DFT results

According to PET-MAD-S 1.6 (machine-learned potential), AgBeN (space group P21/c, no. 14) (remark: without LO-TO splitting) has a top optical phonon of 934 cm⁻¹.
At the GW (G₀W₀@PBE) level, HfSnS2Se2 (space group P3m1, no. 156) ((0001)-plane biaxial strain: +2%, cell clamped out of plane) shows a calculated smallest direct gap of 1.417 eV.
At the r2SCAN meta-GGA level, NaLaSn2O6 (space group P4/mmm, no. 123) shows an energy of formation of -2.4 eV per atom.
At the rSCAN level, WTiO4 (space group I-4m2, no. 119) ((001)-plane biaxial strain: -1.5%) shows a volume of 11 Å³ per atom.
According to DFT (PBEsol), Cs2Pb2Br3Cl3 (space group R-3m) (+2% biaxial strain in the (0001) plane, other dimensions held) has a mean distance to the nearest neighbour of 3.131 Å, a shortest distance from Pb to its first shell of neighbours of 2.845 Å and a longest distance from Pb to its first shell of neighbours of 2.972 Å.
According to DFT (PBE), ScAlN2 (space group P3m1) (+3% biaxial strain in the (0001) plane) has a lattice constant a of 3.441 Å, a lattice constant c of 4.952 Å, a density of 3.269 g/cm³, a mean distance to the nearest neighbour of 1.966 Å, a shortest distance from Al to its first shell of neighbours of 1.897 Å and a longest distance from Al to its first shell of neighbours of 2.027 Å.
According to DFT (PBE), NaMnAs (space group P4/nmm) (on the lattice of NaMnP) has a density of states within about 0.2 eV of the Fermi level of 0.570 states/eV per atom, a spin polarisation near the Fermi level of 13.83 % and a largest spin moment on one atom of 1.745 μB. Experiment gives unstrained NaMnAs (PbFCl type, P4/nmm) an ordered moment of 4.01 μB (for Mn, extrapolated to 0 K).
According to AM05, InGaO2 (space group P-6m2, no. 187) (remark: doubtful) has a density of states within about 0.2 eV of the Fermi level of 0.092 states/eV per atom.
At the PET-OMat-S (machine-learned potential) level, ZrNbCN (space group P4/mmm, no. 123) (remark: without LO-TO splitting) shows a top optical phonon of 551 cm⁻¹.
At the DFT (PBEsol) level, ScGaN2 (space group Pmc21, no. 26) shows a calculated band gap of 2.4 eV.
According to PBE+D3(BJ), Mo3ReS4Se4 (space group P3m1, no. 156) ((0001)-plane biaxial strain: +1%) has a strain normal to the (0001) plane of -0.575 %.
At the PBE0 level, ScHO2 (space group P63/mmc, no. 194) shows a calculated smallest direct gap of 6.698 eV.
At the DFT (PBEsol) level, Zn2InAl3O8 (space group R-3m, no. 166) (+1.2% shear deformation between [1-100] and [0001]) shows an energy relative to the unstrained cell of 0.360 meV/atom and a shear stress of 0.946 GPa.
At the WC level, AlAgCu2 (space group P-3m1, no. 164) (using the NiAgCu2 cell parameters) shows a mean Fermi velocity of 7.950 10⁵ m/s.
According to HSE06@PBE, a 2D sheet of W2Se3Te (remark: doubtful) has an electron affinity of 3.3 eV.
At the DFT (PBE) level, YGaAl2N4 (space group P3m1, no. 156) (using the InGaAl2N4 cell parameters) shows a hole mass (harmonic mean over directions) of 0.770 m_e.